First-principles data

formula  symmetry  case  theory  remark  ideal strength in tension (first peak of the true stress vs. strain curve) [GPa]  engineering strain corresponding to the ideal tensile strength [%]  Δσ_ideal/σ_ideal(pure host) [%]
Si  Fd-3m  ordered C-for-Si substitution (1 per 8 Si sites), charge-neutral Si7C cell with P-43m symmetry, under [111] uniaxial tensile stress, remaining stresses zero  PBEsol  not checked against measurements; earlier instabilities weren't tested  18.8  13.8  -6.8